perovskite YGaO3 (Pnma) by DFT-HSE06 → net moment 0.00 μB/atom
Zn4Sb2Te3 (P-4m2, tetragonal), (1 1 2) slab by r²SCAN+rVV10 → surface energy 0.49 J/m2
Sc3C2 (Fddd, orthorhombic) by DFT-PBEsol → net moment 0.19 μB/atom
HfTaC2 (R-3m, rhombohedral) by DFT-HSE06 → theoretical band gap 0.00 eV
Ni6Zn2C (P4/mmm, tetragonal), (1 0 0) slab by DFT-r2SCAN → surface energy 1.99 J/m2
SrSn2TeSe2 (P-3m1, trigonal) by r²SCAN+rVV10 → bulk modulus 49 GPa
Ac5RuS4 (I4/m, tetragonal), (0 0 1) slab by RPBE → adsorption energy of H by RPBE -0.80 eV, adsorption energy of NH by RPBE -0.64 eV, adsorption energy of H less that of NH by RPBE -0.16 eV
BiAsO4 (C2/c) by DFT-r2SCAN → net moment 0.00 μB/atom